DFT-r2SCAN gives ordered AlSb<sub>0.6</sub>As<sub>0.4</sub> (space group C2) (remark: doubtful) a mean electron effective mass of 0.34 m_e.
DFT-r2SCAN predicts that RbInI<sub>4</sub>O<sub>12</sub> (space group C2) (+1% biaxial strain in the (001) plane, other dimensions held) has a mean electron effective mass of 1.62 m_e.
DFT-r2SCAN predicts that BaSbO<sub>3</sub> (space group C2/m) (+1.5% uniaxial strain along [001]) (remark: doubtful) has a mean electron effective mass of 0.27 m_e.
TASK gives 8H-SiC (-2.4% biaxial strain in the (11-20) plane) a mean electron effective mass of 0.35 m_e. Measurements on unstrained SiC (α, wurtzite, P63mc) find an electron mass of 0.6 m_e.
r2SCAN-L predicts that Ruddlesden–Popper Sr<sub>3</sub>Ti<sub>2</sub>O<sub>7</sub> (space group I4/mmm) has a mean electron effective mass of 0.64 m_e.
EV93 predicts that BaCaAl<sub>4</sub>Se<sub>4</sub>Te<sub>4</sub> (space group C222) (-0.75% uniaxial strain along [010]) has a mean electron effective mass of 0.46 m_e.
DFT-PBEsol gives CsZnP (space group P-6m2) (-1.6% uniaxial strain along [1-100]) (remark: doubtful) a mean electron effective mass of 0.19 m_e.
DFT-r2SCAN predicts that Ba2AgSbO6 (space group I4/m) (+2.4% uniaxial strain along [001], other dimensions held) (remark: doubtful) has a mean electron effective mass of 2.16 m_e.
DFT-r2SCAN gives MgHg2ZnTe4 (space group P-4m2) (+1% uniaxial strain along [001], other dimensions held) a mean electron effective mass of 0.07 m_e.
rVV10 predicts that Si<sub>2</sub>H<sub>2</sub>Cl<sub>4</sub> (space group P2<sub>1</sub>/c) (+0.5% uniaxial strain along [001]) (remark: doubtful) has a mean electron effective mass of 1.78 m_e.
HSE06+D3(BJ) predicts that Br (space group C2/m) (remark: doubtful) has a mean electron effective mass of 0.49 m_e.
DFT-r2SCAN predicts that Sr<sub>2</sub>Bi<sub>2</sub>O<sub>7</sub> (space group C2/m) has a mean electron effective mass of 0.50 m_e.
TASK predicts that Ac<sub>2</sub>SeTeCl<sub>2</sub> (space group P-3m1) has a mean electron effective mass of 0.39 m_e.
HSE06+D3 predicts that C<sub>6</sub>Cl<sub>2</sub>N<sub>4</sub>S<sub>2</sub> (space group P2<sub>1</sub>/c) (remark: doubtful) has a mean electron effective mass of 3.98 m_e.
WC predicts that Ba<sub>2</sub>SeH<sub>2</sub> (space group I4/mmm) (+1.6% uniaxial strain along [100]) has a mean electron effective mass of 0.43 m_e.
DFT-PBEsol gives Pb<sub>2</sub>Sn<sub>3</sub>O<sub>8</sub> (space group C2/m) a mean electron effective mass of 0.39 m_e.